[PBEsol] In3Pd2Sc3(10-10) [P-62m], 12.8 Å thick layer: near-Fermi-level density of states (DOS, window half-width ≈ 0.2 eV) = 0.788 states/eV per atom
[HISS] Mo3V3W2(100) [Immm], 7.7 Å thick layer: near-Fermi-level density of states (DOS, window half-width ≈ 0.2 eV) = 0.595 states/eV per atom
[HSE06] DyAu2In [Fm-3m], (110) surface, 4.9 Å film (remark: doubtful): near-Fermi-level density of states (DOS, window half-width ≈ 0.2 eV) = 0.427 states/eV per atom
[HSE06] AgMg2Ni(110) [Fm-3m], 11.1 Å thick layer: near-Fermi-level density of states (DOS, window half-width ≈ 0.2 eV) = 0.350 states/eV per atom
[optB88-vdW] MgRhY(10-10) [P-62m], 12.5 Å thick layer: near-Fermi-level density of states (DOS, window half-width ≈ 0.2 eV) = 0.466 states/eV per atom
[r²SCAN+SOC] BaPdZn2 [Cmcm]: near-Fermi-level density of states (DOS, window half-width ≈ 0.2 eV) = 0.442 states/eV per atom
[HSE06] Mo3TaTi [Fmm2]: near-Fermi-level density of states (DOS, window half-width ≈ 0.2 eV) = 0.733 states/eV per atom
[HSE06] AgMgZr, (110) film, approximately 12 Å thick, indexed in the ordered unit cell, with Zn on the outermost Ag sites: near-Fermi-level density of states (DOS, window half-width ≈ 0.2 eV) = 0.468 states/eV per atom
[r²SCAN+SOC] Cu5ScY4(110) [P4/mmm], 9.6 Å thick layer: near-Fermi-level density of states (DOS, window half-width ≈ 0.2 eV) = 0.871 states/eV per atom
[r2SCAN] CoNi3Pt2(010) [Cm], 3.9 Å thick layer: near-Fermi-level density of states (DOS, window half-width ≈ 0.2 eV) = 0.752 states/eV per atom, electron spin polarization in an energy window around E_F = -47.01 %, highest spin magnetic moment among all atomic sites = 2.220 μB
[PBEsol] In5Sr [P6/mmm]: near-Fermi-level density of states (DOS, window half-width ≈ 0.2 eV) = 0.485 states/eV per atom
[r2SCAN] Hf2Ti2BiSb [I4mm], (100) surface, 4.0 Å film: near-Fermi-level density of states (DOS, window half-width ≈ 0.2 eV) = 1.085 states/eV per atom
[HSE06] AgAuCu2(110) [Pmmm], 6.6 Å thick layer: near-Fermi-level density of states (DOS, window half-width ≈ 0.2 eV) = 0.235 states/eV per atom
[SOGGA] In2Te, (100) film, approximately 9 Å thick, with Au on the outermost In sites: near-Fermi-level density of states (DOS, window half-width ≈ 0.2 eV) = 0.553 states/eV per atom
[HSE06] La3Pd6Zn2Al [P-3m1], (10-10) surface, 9.8 Å film: near-Fermi-level density of states (DOS, window half-width ≈ 0.2 eV) = 0.480 states/eV per atom
[SG4] Hf2Zr3C5 [C2/m], (100) surface, 19.0 Å film: near-Fermi-level density of states (DOS, window half-width ≈ 0.2 eV) = 0.321 states/eV per atom
[HSE06] CrB-type ScSi [Cmcm], (100) surface, 4.0 Å film: near-Fermi-level density of states (DOS, window half-width ≈ 0.2 eV) = 0.336 states/eV per atom
[r²SCAN+rVV10] ScTiSi [P4/nmm], (001) surface, 7.2 Å film: near-Fermi-level density of states (DOS, window half-width ≈ 0.2 eV) = 0.705 states/eV per atom
[r²SCAN+SOC] Mo4Nb5 [P-3m1]: near-Fermi-level density of states (DOS, window half-width ≈ 0.2 eV) = 0.622 states/eV per atom
[r²SCAN+rVV10] HfSeTa [P4/nmm], sheet, 3L: near-Fermi-level density of states (DOS, window half-width ≈ 0.2 eV) = 0.559 states/eV per atom
[PBEsol] Pd4Ag3Ga [I4/mmm], (100) surface, 8.3 Å film: near-Fermi-level density of states (DOS, window half-width ≈ 0.2 eV) = 0.307 states/eV per atom
[r²SCAN-L] Al2CuNi2Pt(110) [P4mm], 8.2 Å thick layer: near-Fermi-level density of states (DOS, window half-width ≈ 0.2 eV) = 0.535 states/eV per atom
[PBEsol] As2CrLa, (11-20) film, approximately 8 Å thick, indexed in the ordered unit cell, with Sm on the outermost La sites: near-Fermi-level density of states (DOS, window half-width ≈ 0.2 eV) = 1.485 states/eV per atom, electron spin polarization in an energy window around E_F = 78.69 %, highest spin magnetic moment among all atomic sites = 5.652 μB
[PBEsol] Hf2N4NbV(010) [Cm], 6.2 Å thick layer: near-Fermi-level density of states (DOS, window half-width ≈ 0.2 eV) = 0.487 states/eV per atom
[r²SCAN+rVV10] Ag3Al3Cu(110) [I4mm], 4.2 Å thick layer (remark: doubtful): near-Fermi-level density of states (DOS, window half-width ≈ 0.2 eV) = 0.285 states/eV per atom
[r2SCAN] Al2AuTi3(110) [P4/mmm], 6.0 Å thick layer: near-Fermi-level density of states (DOS, window half-width ≈ 0.2 eV) = 1.084 states/eV per atom
[r2SCAN] SnV2(110) [I4/mmm], 4.6 Å thick layer: near-Fermi-level density of states (DOS, window half-width ≈ 0.2 eV) = 1.472 states/eV per atom
[vdW-DF-cx] ZrV2SnSe8 [C2], sheet, 2 layers: near-Fermi-level density of states (DOS, window half-width ≈ 0.2 eV) = 0.377 states/eV per atom, electron spin polarization in an energy window around E_F = 71.97 %, highest spin magnetic moment among all atomic sites = 1.158 μB
[GAM] Ag2LaPd5(100) [I4/mmm], 10.4 Å thick layer (remark: doubtful): near-Fermi-level density of states (DOS, window half-width ≈ 0.2 eV) = 0.266 states/eV per atom
[r2SCAN] Co2Fe3Ni7(001) [C2], 12.1 Å thick layer: near-Fermi-level density of states (DOS, window half-width ≈ 0.2 eV) = 0.691 states/eV per atom, highest spin magnetic moment among all atomic sites = 3.124 μB
[r2SCAN] Al5NbNi2(100) [I4/mmm], 7.9 Å thick layer: near-Fermi-level density of states (DOS, window half-width ≈ 0.2 eV) = 0.332 states/eV per atom
[BEEF-vdW] Al4HfIr5(110) [P4/mmm], 6.3 Å thick layer: near-Fermi-level density of states (DOS, window half-width ≈ 0.2 eV) = 0.624 states/eV per atom